Task: estimate the DFT-r2SCAN result for CoNi2Au3Sn6 in C2/m.
Answer: average volume per atom 19.4 Å³ per atom

Q: What does GLLB-SC give for monoclinic S4 Se2 Sn3 in C2/m, No. 12?
A: The reciprocal of the direction-averaged inverse hole effective mass is 0.630 m₀.

Q: What does SevenNet-0 (machine-learned potential) give for NiAgCu4Al2 in R3m (remark: without LO-TO splitting)?
A: The highest-frequency Γ mode without LO–TO splitting is 289 cm-1.

Q: What does HSE12s give for tetragonal titanium niobium germanide Ti4NbGe3(1 0 1) surface in I4/mcm, No. 140 (11.3 Å film)?
A: The near-Fermi-level density of states (DOS, window half-width ≈ 0.2 eV) is 0.572 states/eV per atom.

Task: estimate the HISS result for rhombohedral vanadium ruthenium germanide V2Ru3Ge2(11-20) surface in R3m, No. 160 (6.2 Å film) (remark: doubtful).
Answer: theoretical minimum vertical band gap 0.338 eV

Q: What does DFT-r2SCAN give for tetragonal scandium oxide Sc2O(1 1 0) surface in I41/amd, No. 141 (10.8 Å film)?
A: The E_vac − E_F is 3.18 eV.

Task: estimate the r2SCAN+D4 result for trigonal H6 K2 Si1(11-20) surface in P-3m1, No. 164 (7.9 Å film) (remark: doubtful: it includes the strain energy of another functional's geometry).
Answer: E_surf 0.50 J/m^2

Task: estimate the DFT-r2SCAN result for Sb at the Fe position in full-Heusler Co2FeAl (1 in 8) (remark: doubtful).
Answer: near-Fermi-level density of states (DOS, window half-width ≈ 0.4 eV) 0.318 states/eV per atom and spin polarisation in the vicinity of the Fermi level 20.25 %

Q: What does vdW-DF-cx give for a (001)-oriented film of Au-Cu-Zn compound Au4Cu2Zn3 (about 12 Å thick (on the ordered crystal's own axes), with Cd for the outermost Au)?
A: The E_vac − E_F is 3.86 eV.

Task: estimate the DFT-PBEsol result for Ge at the N position in trigonal calcium magnesium nitride CaMg2N2 in P-3m1, No. 164 (1 in 18).
Answer: total spin moment per cell 0.999 μB and maximum spin magnetic moment on a single atom 0.250 μB

Task: estimate the DFT-PBEsol result for monoclinic Ag1 In1 Se1 Te1(0 1 0) surface in Cc, No. 9 (8.8 Å film).
Answer: E_vac − E_CBM 4.32 eV

Q: What does DFT-PBEsol give for trigonal Y-Pt-Pd-In compound Y3PtPd2In3 in P31m, No. 157?
A: The near-Fermi-level density of states (DOS, window half-width ≈ 0.4 eV) is 0.638 states/eV per atom.

Task: estimate the DFT-r2SCAN result for Au at the Ir position (site 4 of 4) in 9M-BaIrO3 (1 in 6).
Answer: lattice parameter along the a axis 10.30 Å, b 5.712 Å, lattice constant c 15.15 Å, avg. dopant–NN distance (6 neighbors) 2.329 Å and relative change in volume per atom 3.410 %

Q: What does DFT-r2SCAN give for Tl at the Al position (site 2 of 4) in rhombohedral Sr-Mg-Al compound Sr3MgAl8 in R3m, No. 160 (1 in 32)?
A: The substitution energy is 0.16 eV.

Q: What does r2SCAN+rVV10 give for the (101) surface of Ca5Ag4Zn in P4/mmm (7.2 Å film)?
A: The E_surf is 0.90 J/m^2.

Q: What does DFT-r2SCAN give for monoclinic As2 Ba2 Ca1 Cd2 Mg1 P2 in Cm, No. 8?
A: The bulk modulus is 50 GPa.

Q: What does DFT-HSE06 give for a neutral Rb vacancy in rhombohedral rubidium calcium chloride RbCaCl3 in R3c, No. 161 (30-atom cell, from the pure elements) (remark: doubtful: it includes the strain energy of another functional's geometry)?
A: The defect formation enthalpy ΔH_f is 6.23 eV.

Q: What does MACE-MPA-0+D3(BJ) (machine-learned potential) give for As at the S position (next to 2 Ac, 1 La and 3 Rb) in monoclinic rubidium actinium lanthanum sulfide Rb2AcLaS4 in P2/m, No. 10 (1 in 16)?
A: The substitution energy is 2.87 eV.

Q: What does HSE12s give for the (010) surface of Sr2Ag2In in C2/c (12.2 Å film)?
A: The E_vac − E_F is 2.93 eV.

Task: estimate the DFT-r2SCAN result for a neutral Au vacancy in tetragonal lanthanum gold nitride LaAuN in P4/nmm, No. 129 (24-atom cell).
Answer: max. displacement of host atoms 0.241 Å

Task: estimate the r2SCAN+SOC result for Ga substituting for In in PdCu4In in F-43m (1 in 4).
Answer: substitution energy 0.44 eV

Q: What does mBEEF give for BiGaO3 in P21/c (remark: doubtful: it includes the strain energy of another functional's geometry)?
A: The ΔH_f is -1.64 eV/atom.

Task: estimate the DFT-r2SCAN result for a (100)-oriented film of Pd-Au compound Pd8Au3 (about 8 Å thick ({510} on the underlying cubic axes)).
Answer: near-Fermi-level density of states (DOS, window half-width ≈ 0.2 eV) 1.338 states/eV per atom

Task: estimate the DFT-PBEsol result for cubic Hf-V compound Hf3V in Fm-3m, No. 225.
Answer: magnetic moment per atom 0.38 μ_B/atom

Task: estimate the HSE06+D3 result for a two-dimensional (2D) nanosheet of monoclinic Br1 I3 Mg2 in Pm, No. 6 (1 layer).
Answer: theoretical bandgap 4.64 eV

Q: What does PET-OMat-S (machine-learned potential) give for orthorhombic As4 Pb1 Si1 Zn2 in Fmm2, No. 42?
A: The average volume per atom is 24.8 Å³ per atom.

Q: What does DFT-PBEsol give for a neutral C vacancy in monoclinic C1 Cr1 Hf1 N1 in Cm, No. 8 (32-atom cell) (remark: doubtful: the moment doesn't fit the electron count, so bands are partly filled on this k-mesh)?
A: The total spin moment per cell is 1.059 μB and the maximum spin magnetic moment on a single atom is 1.827 μB.

Task: estimate the PET-OMat-S (machine-learned potential) result for CaAg2Ga in R-3m.
Answer: G_VRH 18.55 GPa, aggregate Young's modulus Y (VRH) 47.81 GPa, elastic stiffness constant C11 97.52 GPa, elastic stiffness constant C12 43.10 GPa, elastic stiffness constant C13 19.98 GPa and elastic stiffness constant C33 34.62 GPa

Q: What does DFT-r2SCAN give for cubic potassium strontium rhodium hydride KSrRhH6(1 1 0) surface in F-43m, No. 216 (5.4 Å film)?
A: The E_surf is 0.40 J/m^2.

Q: What does HSE12s give for tetragonal zinc antimonide ZnSb2(1 0 0) surface in P43212, No. 96 (8.9 Å film)?
A: The E_vac − E_CBM is 3.91 eV.

Q: What does r2SCAN+rVV10 give for Zn at the Cu position in cubic lanthanum copper oxide LaCu3O4 in Pm-3n, No. 223 (1 in 12)?
A: The substitution energy is -0.95 eV.

Q: What does MS1 give for the (11-20) surface of HgPbO3 in R-3 (8.7 Å film)?
A: The E_vac − E_CBM is 6.28 eV.